Relaxed structures from a DFT study of the reaction Sb(CH3)3(g) → Sb(CH3)2* + CH3* (dissociative adsorption; Sb(CH3)2 goes to the P atom and CH3 to the In atom) at two bonded surface atoms (bare In and bare P) on clean InP(110)

They can include metastable forms, forms that only their symmetry keeps from distorting, and reference structures, such as a clean host or a free molecule. Many lattices were held, and may come from another functional. Learned potentials proposed many of the starting structures, and made any amorphous part.

A slab (3 C, 21 H, 30 In, 30 P and 1 Sb atoms), relaxed in r2SCAN+rVV10 with the first 24 atoms held:
85
Lattice="12.4857 0 0 0 11.7716 0 0 0 27.5" pbc="T T F"
H 0 1.01 6
H 4.162 1.01 6
H 8.324 1.01 6
H 0 6.896 6
H 4.162 6.896 6
H 8.324 6.896 6
H 2.081 3.589 6.261
H 6.243 3.589 6.261
H 10.405 3.589 6.261
H 2.081 9.475 6.261
H 6.243 9.475 6.261
H 10.405 9.475 6.261
In 0 0 7.429
In 4.162 0 7.429
In 8.324 0 7.429
P 2.081 4.414 7.429
P 6.243 4.414 7.429
P 10.405 4.414 7.429
In 0 5.886 7.429
In 4.162 5.886 7.429
In 8.324 5.886 7.429
P 2.081 10.3 7.429
P 6.243 10.3 7.429
P 10.405 10.3 7.429
P 0.001 1.389 9.533
P 4.162 1.388 9.534
P 8.325 1.387 9.534
In 2.081 2.865 9.481
In 6.244 2.863 9.477
In 10.405 2.864 9.481
P 0.003 7.277 9.533
P 4.164 7.274 9.534
P 8.325 7.276 9.533
In 6.243 8.749 9.477
In 2.086 8.751 9.48
In 10.406 8.75 9.479
P 2.08 4.302 11.595
P 6.244 4.298 11.593
P 10.404 4.307 11.596
In 0.001 5.788 11.577
In 4.164 5.782 11.58
In 8.32 5.788 11.578
P 2.088 10.186 11.6
P 6.245 10.179 11.601
P 10.408 10.183 11.598
In 0.004 11.665 11.573
In 4.17 11.672 11.58
In 8.325 11.665 11.577
P 0.001 1.389 13.653
P 4.168 1.396 13.663
P 8.33 1.388 13.658
In 2.08 2.864 13.745
In 10.409 2.863 13.741
P 0.008 7.272 13.669
P 4.167 7.255 13.668
P 8.326 7.271 13.672
In 10.409 8.744 13.749
In 6.254 2.867 13.751
In 2.096 8.743 13.75
In 6.239 8.741 13.755
In 0.009 5.372 15.318
In 8.337 5.376 15.325
In 4.164 11.277 15.323
In 8.336 11.273 15.316
In 12.482 11.274 15.309
In 4.176 5.386 15.368
P 2.083 4.128 15.975
P 6.264 4.13 15.982
P 10.416 4.134 15.976
P 2.077 10.043 15.966
P 6.251 10.041 15.971
P 10.41 10.027 15.976
H 3.201 7.275 17.037
H 4.989 7.414 17.198
C 4.041 7.326 17.739
H 3.908 8.248 18.313
Sb 4.038 5.631 19.113
H 1.32 5.847 19.186
C 2.087 6.146 19.902
H 2.032 7.222 20.075
H 6.133 7 20.189
C 5.154 6.748 20.6
H 1.919 5.613 20.839
H 4.615 7.666 20.843
H 5.291 6.15 21.501

A slab (3 C, 21 H, 30 In, 30 P and 1 Sb atoms), relaxed in r2SCAN+rVV10 with the first 24 atoms held:
85
Lattice="12.4857 0 0 0 11.7716 0 0 0 27.5" pbc="T T F"
H 0 1.01 6
H 4.162 1.01 6
H 8.324 1.01 6
H 0 6.896 6
H 4.162 6.896 6
H 8.324 6.896 6
H 2.081 3.589 6.261
H 6.243 3.589 6.261
H 10.405 3.589 6.261
H 2.081 9.475 6.261
H 6.243 9.475 6.261
H 10.405 9.475 6.261
In 0 0 7.429
In 4.162 0 7.429
In 8.324 0 7.429
P 2.081 4.414 7.429
P 6.243 4.414 7.429
P 10.405 4.414 7.429
In 0 5.886 7.429
In 4.162 5.886 7.429
In 8.324 5.886 7.429
P 2.081 10.3 7.429
P 6.243 10.3 7.429
P 10.405 10.3 7.429
P 4.162 1.381 9.532
P 8.327 1.385 9.537
P 12.479 1.383 9.539
In 2.079 2.85 9.453
In 6.243 2.861 9.478
In 10.401 2.869 9.486
P 4.165 7.271 9.538
P 8.326 7.272 9.538
P 12.481 7.286 9.53
In 2.089 8.748 9.483
In 6.243 8.744 9.474
In 10.399 8.757 9.483
P 2.078 4.356 11.512
P 6.243 4.31 11.584
P 10.39 4.317 11.604
In 4.184 5.81 11.615
In 8.307 5.809 11.606
In 12.464 5.804 11.579
P 2.079 10.164 11.616
P 6.259 10.172 11.595
P 10.404 10.169 11.616
In 4.173 11.635 11.56
In 0.001 11.651 11.579
In 8.326 11.67 11.588
In 2.117 2.849 13.547
P 4.178 1.389 13.598
P 0.011 1.398 13.652
P 8.291 1.407 13.655
In 10.39 2.838 13.724
P 4.181 7.227 13.712
P 0.022 7.251 13.703
P 8.291 7.272 13.717
In 6.212 2.926 13.756
In 2.138 8.732 13.787
In 10.394 8.719 13.771
In 6.191 8.782 13.78
In 8.287 11.294 15.322
In 12.46 11.257 15.299
In 8.289 5.354 15.364
In 12.366 5.36 15.357
In 4.097 11.423 15.419
P 2.199 4.326 15.656
In 4.383 5.849 15.872
P 6.236 4.101 16
P 10.362 4.068 16.006
P 10.373 10.046 15.969
P 2.055 10.056 15.978
P 6.187 10.107 15.991
H 12.423 1.851 16.929
Sb 2.612 2.371 17.22
H 3.724 8.027 17.401
C 4.137 7.052 17.665
C 0.576 1.917 17.813
H 5.108 7.191 18.144
H 0.568 0.972 18.36
H 0.191 2.719 18.444
H 3.46 6.55 18.359
H 4.07 3.991 18.852
C 3.104 3.506 18.992
H 2.328 4.25 19.17
H 3.16 2.814 19.835

A slab (3 C, 21 H, 30 In, 30 P and 1 Sb atoms), relaxed in r2SCAN+rVV10 with the first 24 atoms held:
85
Lattice="12.4857 0 0 0 11.7716 0 0 0 27.5" pbc="T T F"
H 0 1.01 6
H 4.162 1.01 6
H 8.324 1.01 6
H 0 6.896 6
H 4.162 6.896 6
H 8.324 6.896 6
H 2.081 3.589 6.261
H 6.243 3.589 6.261
H 10.405 3.589 6.261
H 2.081 9.475 6.261
H 6.243 9.475 6.261
H 10.405 9.475 6.261
In 0 0 7.429
In 4.162 0 7.429
In 8.324 0 7.429
P 2.081 4.414 7.429
P 6.243 4.414 7.429
P 10.405 4.414 7.429
In 0 5.886 7.429
In 4.162 5.886 7.429
In 8.324 5.886 7.429
P 2.081 10.3 7.429
P 6.243 10.3 7.429
P 10.405 10.3 7.429
P 4.16 1.393 9.53
P 8.326 1.39 9.531
P 12.482 1.391 9.533
In 2.077 2.867 9.484
In 6.244 2.864 9.477
In 10.404 2.87 9.483
P 0.002 7.274 9.534
P 4.162 7.268 9.534
P 8.325 7.275 9.536
In 2.086 8.747 9.479
In 6.24 8.746 9.475
In 10.408 8.75 9.481
P 2.074 4.299 11.603
P 6.242 4.296 11.595
P 10.401 4.303 11.604
In 4.158 5.774 11.582
In 8.316 5.786 11.584
In 12.483 5.787 11.582
P 2.079 10.19 11.593
P 6.244 10.194 11.587
P 10.41 10.188 11.599
In 0.003 11.68 11.582
In 4.159 11.676 11.573
In 8.328 11.671 11.574
P 4.161 7.264 13.638
P 0.017 1.397 13.671
P 4.153 1.402 13.655
P 8.321 1.385 13.658
P 0 7.272 13.673
P 8.315 7.271 13.678
In 2.09 8.739 13.734
In 6.226 8.742 13.721
In 10.4 8.738 13.743
In 2.092 2.904 13.786
In 6.238 2.87 13.753
In 10.408 2.854 13.752
In 0.013 5.384 15.343
In 8.321 5.364 15.33
In 4.136 11.286 15.301
In 8.324 11.269 15.313
In 12.473 11.269 15.316
In 4.177 5.57 15.516
P 6.219 10.044 15.946
P 6.24 4.131 15.957
P 10.412 4.141 15.976
P 2.104 4.178 16
P 2.072 10.024 15.966
P 10.396 10.02 15.976
H 7.345 7.714 17.6
Sb 4.753 7.021 18.019
C 6.859 7.167 18.409
H 7.262 6.157 18.495
H 4.425 9.647 18.536
H 2.952 8.775 19.024
C 4.041 8.764 19.046
H 4.741 4.607 19.226
H 7.005 7.707 19.346
C 4.297 5.558 19.524
H 3.216 5.439 19.602
H 4.408 8.723 20.073
H 4.708 5.881 20.482
